First-principles data

## a-GaZnO (Ga:Zn = 1:5), O atom (bonded to 2 Ga and 2 Zn; 3.00 Å from the defect) at an O vacancy (charge 0; the missing O was bonded to 1 Ga and 2 Zn; nearest metals Zn at 1.6 Å, Zn at 1.6 Å, Ga at 1.6 Å, Zn at 3.2 Å and Zn at 3.4 Å)
HSE06 on r2SCAN geometries results
remark: such values missed their lab check; a learned potential made the glass; the sign means little, as η is near 1
¹⁷O QCC (C_Q): 3.19 MHz

## ZrO$_{2}$ in the tetragonal P42/nmc phase with 12.5% scandium and 6.25% tungsten substitution on the cation sublattice, no applied stress, one SQS realization with cell contents Zr$_{26}$Sc$_{4}$W$_{2}$O$_{64}$
LDA results
remark: not checked against measurements
mean high-frequency relative permittivity: 5.62

## beta-gallium(III) oxide, W$_{\mathrm{Ga}}$, six-fold coordinated Ga site, charge +2, 1 unpaired spin, without free-carrier scattering, 1e20 cm⁻³, directional average
PBEsol (partly with r2SCAN force constants) + T-matrix and Boltzmann transport results
remark: the same calculation in r2SCAN missed its lab check on dopants that give free carriers; the defect's scattering is probably a little low; leaves out scattering by the defect's spin or reorientation
lattice thermal conductivity κ$_{L}$ at 300 K including only the force-constant perturbation of the defect: 14.8 W/m·K

## zinc-blende InP (space group F-43m), P on In's site next to P on In's site, charge -2
r2SCAN results
Q_In (Bader, single atom at r = 3.8 Å from the defect centre): 0.85 e
Q_In (Bader, single atom at r = 3.9 Å from the defect centre): 0.78 e
Q_P (Bader, single atom at r = 4.0 Å from the defect centre): -0.65 e
Q_P (Bader, single atom at r = 4.1 Å from the defect centre): -0.65 e
In Bader charge (mean of 4 atoms, 4.8 Å from defect centre): 0.83 e
Q_P (Bader, single atom at r = 4.9 Å from the defect centre): -0.83 e

## gaseous Sb(NCO)3⁺, doublet, cation of: tris(isocyanato)antimony
ωB97X-D3(BJ) results
distance between the central Sb atom and a coordinating N atom: 1.945 angstrom
N-Sb-N bond angle (min.): 101 deg
largest ∠N–Sb–N: 102 deg

## aqueous reaction HfF$_{3}$-OSi(OH)$_{3}$ + H$_{3}$PO$_{4}$ (Hf–O cleavage, Hf silicate cluster model), 3 additional explicit water molecules, 1 M etchant, alternative to the lowest pathway found, incoming group binds to the metal first
r2SCAN-D4/SMD//B3LYP-D4 results
remark: this method missed its lab check; the metal has fewer neighbors than in many solids, so may react far more easily than its film; the metal may hold too few waters; ωB97M-V's barriers on metals are below measured ones; forms with a further bridge, which can be much lower, were left out
ΔG‡(25 °C, largest rise from reactants or any earlier minimum): 40.3 kJ/mol

## monoclinic zirconium dioxide (space group P2$_{1}$/c, No. 14), Sn$_{\mathrm{Zr}}$, spin state with total moment 0 μB for defect charge 0 and 1 μB for defect charge -1
DD-r2SCAN results
remark: one charge is never the lowest (negative U); such values missed their lab check
vertical optical ionization energy, electron to the conduction band, initial charge state -1: 2.23 eV

## reaction Ir(hfac)(CO)2* → Ir(CO)2* + hfac* on Ir(211) precovered with 2.2 B per nm², 1.82 nm² cell, hfac: hexafluoroacetylacetonate
RPBE//rev-vdW-DF2 results
remark: DFT didn't follow the whole path
E$_{TS}$ − E$_{IS}$, with the adsorbed reactant as initial state: 1.27 eV
apparent activation energy relative to the gas-phase reactant: -0.36 eV

## m-hafnia, Ba$_{\mathrm{Hf}}$–F$_{\mathrm{O}}$, minimum-energy configuration at every charge state
HSE06 results
remark: not checked against measurements
minimum eigenvalue of the elastic dipole tensor P(q = -1), electron chemical potential at the VBM (positive for a defect that expands the host): 16.4 eV
intermediate principal component of the defect elastic dipole in charge state -1, Fermi energy at the valence-band maximum, positive for a defect that expands the host: 24.8 eV
highest elastic dipole principal value for the defect with charge -1, Fermi level at the top of the valence band (expansion positive): 35.7 eV

## Ga at the Mo(110)/Ru(0001) coincidence interface, one solute per 1.05 nm² of interface, lattice-matched at 15:16 surface cells with a 24.7° twist, mismatch strain of 3% and 0.9% taken up by Ru
RPBE results
remark: the same calculation in r2SCAN missed its lab check; an idealized interface, with no sites tried inside the Ru
Rice-Wang strengthening energy per solute atom (positive = strengthening, negative = embrittling), solute remaining on the Ru surface: -0.37 eV

## a-SiO$_{2}$ (normal density, bond-switching model), reaction Si-O + HBr → Si-Br + H-O of one molecule with one Si-O bond, a single 1.63 Å bond, picked for its low product energy, between the attacked Si (bound to 4 O) and the leaving O (bound to 2 Si, bond angle 133°)
r2SCAN on r2SCAN+rVV10 geometries results
remark: not checked against measurements; the glass is a bond-switching model
pre-reactive complex energy relative to the separated reactants (free molecule and empty glass): -0.19 eV

## amorphous indium gallium zinc oxide with an atomic ratio of In:Ga:Zn = 4:1:1, metal with a share of the trapped electrons at an O vacancy holding one H (charge -1; with two electrons trapped on metals)
HSE06 ΔSCF on r2SCAN geometries results
remark: not checked against measurements; a learned potential made the glass; without the cell's charged background, about 0.2 eV higher per unit of positive charge; most sites may ionize in a larger cell; some sites aren't minima in HSE06; some sites include a lasting rearrangement of the glass; most sites are probably less stable than at charge +1
average Ga 2p binding energy shift for 9 sites occupied by Ga, with respect to the Ga average in the defect-free film: -0.40 eV
min. ΔBE(Ga 2p) (9 Ga sites, vs. mean Ga BE of the defect-free film): -0.68 eV
Ga 2p core-level binding energy shift relative to the Ga average in the defect-free film (maximum over 9 sites where the atom is Ga): -0.04 eV
average In 3d binding energy shift for 33 sites occupied by In, with respect to the In average in the defect-free film: -0.31 eV
min. ΔBE(In 3d) (33 In sites, vs. mean In BE of the defect-free film): -0.84 eV
In 3d core-level binding energy shift relative to the In average in the defect-free film (maximum over 33 sites where the atom is In): 0.23 eV

## a-InZnO (In:Zn = 2:1), O atom (bonded to 2 In and 2 Zn; 3.24 Å from the defect) at an O vacancy holding one H (charge -1; as H on metal; the missing O was bonded to 3 In; nearest metals In at 1.8 Å, In at 2.0 Å, In at 3.0 Å, In at 3.5 Å and Zn at 3.5 Å)
r2SCAN results
remark: not checked against measurements; a learned potential made the glass; it may ionize in a larger cell; metals trap two of the electrons, and in HSE06 such forms are almost never as stable as charge +1; includes a lasting rearrangement of the glass; without the cell's charged background, about 0.2 eV higher per unit of positive charge; with the core hole its sign may differ
initial-state ΔBE(O 1s) vs. the O mean in the defect-free film: -0.11 eV
initial-state O 1s core-level shift (CLS) from the same atom's binding energy in the pristine structure: 0.02 eV

## gas-phase oxidative addition of GeH4 to RhCl3 to form RhH(GeH3)Cl3
CCSD(T)//ωB97X-D3(BJ) results
remark: the same calculation in ωB97M-V missed its lab check on activation energies; a ground state's spin is unsure; part of the path wasn't followed, so the barrier may be higher; its basis overbinds saddles with such heavy atoms, so the barrier is probably too low
singlet TS enthalpy at 298 K with respect to the isolated reactants: -49.5 kJ/mol

## reaction RuCl4* + Al* → RuCl3* + AlCl* on Al-terminated RuAl(100) precovered with 14.9 Al per nm², surface cell area 1.07 nm²
r2SCAN+rVV10//rev-vdW-DF2 results
remark: the same calculation in rev-vdW-DF2 missed its lab check on clean surfaces' barriers; an adsorbed state may be short-lived; the layer is metastable; the barrier may be too low, as DFT didn't follow the whole path; only an estimate, as no saddle converged; further bonds break past the saddle
E$_{TS}$ − E$_{IS}$, with the reactants adsorbed separately as the initial state: 1.01 eV

## amorphous indium gallium zinc oxide with an atomic ratio of In:Ga:Zn = 3:1:1, In atom (with a share of the trapped electrons; neighbours O at 2.08, 2.26 and 2.45 Å; H at 2.03 Å; nearest metal Ga at 2.71 Å; 1.5 Å from the defect) at an O vacancy with one H 2.7 Å away (charge -1; as H on metal; the missing O was bonded to 2 In and 1 Ga; the metals nearest to the vacant site are In at 1.5 Å, Ga at 1.7 Å, In at 2.9 Å, Zn at 3.2 Å and In at 3.3 Å)
LAK ΔSCF on r2SCAN geometries results
remark: not checked against measurements; a learned potential made the glass; metals trap two of the electrons, and in HSE06 such forms are almost never as stable as charge +1; includes a lasting rearrangement of the glass; without the cell's charged background, about 0.2 eV higher per unit of positive charge
In 3d XPS binding energy shift vs. the mean over In atoms in the defect-free film: -0.10 eV